Calculated properties

Within LDA, Ir substituting for Nb in C15 NbCo2 (space group Fd-3m) (1 in 8) is found to have a D(E) averaged from about 0.4 eV below to about 0.4 eV above EF of 1.487 states/eV per atom.

A Ge_C center (site 3 of 3) in Cu2C3S3 (space group P-1, #2) (1-in-12 replacement) was studied in HSE06 (remark: doubtful: the average over energy may be far from the value at the Fermi level itself, and can even change the other way), where its D(E) averaged from about 0.4 eV below to about 0.4 eV above EF equals 0.140 states/eV per atom.

Within r2SCAN+D3(BJ), a Sc_Ta center (next to 3 S and 3 Se) in Ta2Mo2S5Se3 (space group P3m1, #156) (1-in-6 replacement) is found to have a D(E) averaged from about 0.4 eV below to about 0.4 eV above EF of 0.307 states/eV per atom.

A neutral V_Y center (next to 2 As, 3 Bi and 1 Sb) in Y6As2SbBi3 (space group P-1, #2) (36-atom simulation cell) was studied in MS0, where its D(E) averaged from about 0.4 eV below to about 0.4 eV above EF equals 0.276 states/eV per atom.

Pd8SbP2 (space group C2/m, #12) was studied in PBEsol, where its D(E) averaged from about 0.4 eV below to about 0.4 eV above EF equals 0.379 states/eV per atom.

A neutral V_Te center (next to 5 La and 1 Sr) in SrLa4Te5 (space group I4/mmm, #139) (30-atom simulation cell) was studied in r2SCAN, where its D(E) averaged from about 0.4 eV below to about 0.4 eV above EF equals 0.667 states/eV per atom.

Mg2Pd5Ag4Au (space group Cm, #8) was studied in r2SCAN, where its D(E) averaged from about 0.4 eV below to about 0.4 eV above EF equals 0.319 states/eV per atom and its mixing energy relative to Mg2Pd5Au5 and Mg2Pd5Ag5 in the C2/m structure equals -6.388 meV per atom.

O substituting for N in Hf3ZrN (space group Pm-3m) (1 in 8) was studied in PBEsol, where its D(E) averaged from about 0.4 eV below to about 0.4 eV above EF equals 0.785 states/eV per atom.

Within MS1, Ta2Cr3Fe (space group R-3m, #166) is found to have a D(E) averaged from about 0.4 eV below to about 0.4 eV above EF of 0.891 states/eV per atom, a spin polarization around the Fermi energy of 24.26 % and a maximum spin magnetic moment on a single atom of 2.016 μB.

A neutral Rb vacancy in RbEuO2 (space group R-3m) (28-atom cell) was studied in HSE06, where its D(E) averaged from about 0.4 eV below to about 0.4 eV above EF equals 0.174 states/eV per atom, its spin polarization around the Fermi energy equals 97.57 %, its total spin magnetic moment of the cell equals 41 μB and its maximum spin magnetic moment on a single atom equals 5.979 μB.

Sc2Ir5B2Si (space group P4/mbm) was studied in r2SCAN+SOC, where its D(E) averaged from about 0.4 eV below to about 0.4 eV above EF equals 0.245 states/eV per atom.

A neutral Hf_Zr center in Hf3Zr3GaBi2 (space group P-62m, #189) (27-atom simulation cell) was studied in HSE06, where its D(E) averaged from about 0.4 eV below to about 0.4 eV above EF equals 0.298 states/eV per atom.

An Au_Al center in aluminum diboride (space group P6/mmm, #191) (4.17% Au doping) was studied in SOGGA, where its D(E) averaged from about 0.4 eV below to about 0.4 eV above EF equals 0.135 states/eV per atom.

Ga substituting for Si (8-fold site) in V3Ni4Si4 (space group Immm) (1 in 12) was studied in HSE06, where its D(E) averaged from about 0.4 eV below to about 0.4 eV above EF equals 0.296 states/eV per atom, its spin polarization around the Fermi energy equals 5.39 %, its total spin magnetic moment of the cell equals 15.83 μB and its maximum spin magnetic moment on a single atom equals 2.062 μB.

Within r2SCAN, a Cd_Ga center in IrPdCuGa (space group F-43m, #216) (1-in-8 replacement) is found to have a D(E) averaged from about 0.4 eV below to about 0.4 eV above EF of 0.468 states/eV per atom.

CoSe (space group P-3m1) was studied in LDA, where its D(E) averaged from about 0.4 eV below to about 0.4 eV above EF equals 0.958 states/eV per atom.

A Pd_Ni center (site 1 of 4) in IrPt4Ni7 (space group P-3m1, #164) (14.3% Pd doping) was studied in LDA, where its D(E) averaged from about 0.4 eV below to about 0.4 eV above EF equals 1.528 states/eV per atom, its spin polarization around the Fermi energy equals -29.92 %, its total spin magnetic moment of the cell equals 3.86 μB and its maximum spin magnetic moment on a single atom equals 0.705 μB.

A neutral V_Ti center in TiW2Mo4Al (space group R-3m, #166) (32-atom simulation cell) was studied in r2SCAN+rVV10+SOC, where its D(E) averaged from about 0.4 eV below to about 0.4 eV above EF equals 0.805 states/eV per atom.

Within BEEF-vdW, Mo substituting for Ti in TiWRu3Co3 (space group P4mm) (1 in 4) is found to have a D(E) averaged from about 0.4 eV below to about 0.4 eV above EF of 1.134 states/eV per atom.

Within HSE06, a Si_As center in Sr5As3 (space group P63/mcm, #193) (1-in-12 replacement) is found to have a D(E) averaged from about 0.4 eV below to about 0.4 eV above EF of 0.200 states/eV per atom.

Within HSE06, an Y_Sr center in Sr2ScPd7P3 (space group I-4m2, #119) (1-in-4 replacement) is found to have a D(E) averaged from about 0.4 eV below to about 0.4 eV above EF of 0.286 states/eV per atom.

Within HSE06, Hf4PtAu7Al4 (space group F-43m, #216) (two solute atoms far from each other) is found to have a D(E) averaged from about 0.4 eV below to about 0.4 eV above EF of 0.239 states/eV per atom.

A neutral N vacancy (site 3 of 4) in Ga3Al3N4P2 (space group P3m1) (36-atom cell) was studied in PBEsol, where its D(E) averaged from about 0.4 eV below to about 0.4 eV above EF equals 0.129 states/eV per atom.

A neutral V_Zr center (15-fold site) in Zr10NiSnSb4 (space group C2, #5) (32-atom simulation cell) was studied in r2SCAN-L, where its D(E) averaged from about 0.4 eV below to about 0.4 eV above EF equals 0.912 states/eV per atom.